When HfZr2Nb2N5 (space group Immm) (+2% biaxial strain in the (001) plane) is calculated with PBEsol, the density of states within about 0.2 eV of the Fermi level is 0.411 states/eV per atom, the energy relative to the unstrained cell is 12.89 meV/atom and the mean in-plane stress, positive in tension is 9.467 GPa.
We ran PBEsol on ordered ZnSiS$_{1.5}$Te$_{1.5}$ (space group C2/m) (+4.5% [001]/[010] shear strain) and found that its density of states within about 0.2 eV of the Fermi level is 0.277 states/eV per atom, its energy relative to the unstrained cell is 3.035 meV/atom and its shear stress is 0.968 GPa.
When rock-salt hafnium(III) nitride (space group Fm$\bar{3}$m) is calculated with optB88-vdW, the density of states within about 0.2 eV of the Fermi level is 0.309 states/eV per atom and the mean Fermi velocity is 10.85 10⁵ m/s.
We ran PBEsol on Ni$_{2}$Cu$_{3}$Al$_{3}$ (space group P4mm) and found that its density of states within about 0.2 eV of the Fermi level is 0.398 states/eV per atom.